DFT results

[GGA-PBEsol] boron incorporated interstitially at the coincidence phase boundary between (111)-oriented Al3Sc and N-terminated, (111)-oriented TiN, one solute atom per 0.87 nm², matched at 1:4 surface cells, rotated by 0°, TiN strained by -3.4% and -3.4% (remark: not checked against measurements; an idealized interface, with no sites tried inside the TiN): segregation energy at the most stable site, relative to an interstitial site in bulk Al3Sc (negative = favourable) = -0.03 eV